First-principles data

* Cr₃(P₂O₇)₂ (#14): r²SCAN+U Js 0.47 T, spin polarization ratio at the Fermi level 100 %
* Y₂Rh₅P₂ (#123): r2SCAN cell volume per atom 16.0 Å³ per atom
* CaFe₆As₄ (#187): r2SCAN 3d orbital population per Fe atom (occupied states) 6.7, occupied Fe 3d band centre relative to EF -2.94 eV, 4s orbital population per As atom (occupied states) 1.7, occupied As 4s band centre relative to EF -12.12 eV, 4p orbital population per As atom (occupied states) 4.1, occupied As 4p band centre relative to EF -4.31 eV
* XeF₃ (#14): r2SCAN r²SCAN bandgap excluding SOC 3.54 eV
* Ba3Zn9Al2 (Immm): r2SCAN real permittivity ε′ at 633 nm -6.7, imaginary part of the dielectric function at 633 nm 21
* Sr2CaSe3 (Immm): r²SCAN+SOC valence-band split-off energy 0.40 eV, spin splitting of the valence band 0.00 meV, VB spin-splitting coefficient α 0.00 eV Å, SOC-induced conduction-band spin splitting 0.00 meV, CB spin-splitting coefficient α 0.00 eV Å
* MgAg4Au (C2/m): r2SCAN ρλ product along the least favorable axis 11.4 ×10⁻¹⁶ Ω m²
* BaZn₂ (#12): r2SCAN interband imaginary permittivity ε″ at 0.5 eV 66, interband imaginary permittivity ε″ at 0.75 eV 53, interband imaginary permittivity ε″ at 1 eV 35, interband imaginary permittivity ε″ at 1.25 eV 25, interband imaginary permittivity ε″ at 1.5 eV 20, interband imaginary permittivity ε″ at 2 eV 13
* NiP₄ (#14): r2SCAN Bader partial charge averaged over Ni sites 0.27 e, Bader partial charge averaged over P sites -0.07 e
* RhCu₆Zn (#187): r2SCAN σ_abs/V for a small spherical nanoparticle in water at λ = 400–700 nm 18 μm²/μm³, σ_abs/V for a small spherical nanoparticle in water at λ = 700–1350 nm 3.3 μm²/μm³
* TiFe₄P₂ (#136): r2SCAN interband imaginary permittivity ε″ at 0.5 eV 70, interband imaginary permittivity ε″ at 0.75 eV 51, interband imaginary permittivity ε″ at 1 eV 37, interband imaginary permittivity ε″ at 1.25 eV 30, interband imaginary permittivity ε″ at 1.5 eV 27, interband imaginary permittivity ε″ at 2 eV 22
* Y₅PtSe₄ (#139): r2SCAN interband imaginary permittivity ε″ at 0.5 eV 57, interband imaginary permittivity ε″ at 0.75 eV 45, interband imaginary permittivity ε″ at 1 eV 18, interband imaginary permittivity ε″ at 1.25 eV 9.3, interband imaginary permittivity ε″ at 1.5 eV 6.3, interband imaginary permittivity ε″ at 2 eV 4.6
* K₃In₅Se₈ (#89): r²SCAN+rVV10 shortest In–Se bond length 2.62 angstrom, shortest K–Se bond length 3.42 angstrom
* eta-Nb3Fe3N (Fd-3m): r2SCAN free-carrier plasma frequency 2.19 eV, rms electron group velocity at EF 2.43 ×10⁵ m/s, electrical resistivity times electron MFP 26.4 ×10⁻¹⁶ Ω m², transport spin polarization 98 %
* Au₁₀In₃ (#176): r2SCAN absorptive part ε2 of the interband dielectric function averaged from 800 to 2500 nm 38
* Sr₃SnTe₄ (#123): r²SCAN+rVV10 band-gap shift per unit pressure -39.6 meV/GPa, calculated bandgap volume deformation potential αV 1.53 eV, calculated dE_g^dir/d ln V 1.53 eV, K 38.5 GPa